Computed values

- Li₇Mg₄Bi₅ [I4̄]: r²SCAN magnetic moment 0.00 Bohr magnetons per atom
- Cr₇Se₉Cl₃ [Cm]: r²SCAN magnetic moment 1.11 Bohr magnetons per atom
- CsHgAs [P6₃/mmc]: r²SCAN+rVV10 magnetic moment 0.00 Bohr magnetons per atom
- Ag₂BaGeSe₄ [I222]: GGA-PBE magnetic moment 0.00 Bohr magnetons per atom